Crystal, Space group, Case, Functional, Remark, E_vac − E_F [eV]
Ag1 In1 Ti1, #12, "(100) facet, 14.3 Å slab", LDA, doubtful, 4.29
S8 Sn1 Ta1 W2, -, "chlorine atom occupying a sulfur lattice site (next to 3 W) in a sheet, substituted fraction x = 1/32", WC, doubtful, 5.79
Ag1 Au1 Pd1, -, "film, in (100) orientation,, thickness: approx. 9 Å, indexing: ordered cell, substitution: Cu for outermost Ag", r2SCAN, -, 4.97
Bi1 Lu1 O2, #166, "(11-20) facet, 3.4 Å slab", vdW-DF-cx, -, 3.76
B4 Y1 Zr1, #191, "(11-20) facet, 9.6 Å slab", LDA, -, 3.27
Co2 Hf2 Ir1, -, "film, in (100) orientation,, thickness t ≈ 10 Å (ordered-cell indices)", r2SCAN, doubtful, 3.49
Co2 Sc3 Zn1, #123, "(110) facet, 8.7 Å slab", mBEEF, -, 3.78
Ag1 Br1 Cl1, -, "neutral silver-site vacancy in a sheet, 36 atoms per supercell", BEEF-vdW, doubtful, 6.63
Hf1 Ir2 Sc1, #139, "(100) facet, 4.4 Å slab", HSE06, -, 3.94
Cl1 N1 Zr1, -, "carbon atom occupying a nitrogen lattice site in a sheet, substituted fraction x = 1/8", r²SCAN+rVV10, -, 6.89
As2 Ba1 Sc2, #139, "(100) facet, 6.6 Å slab", PBEsol, -, 3.39
Co1 P1 Te1, #14, "(010) facet, 8.7 Å slab", mBEEF, -, 4.98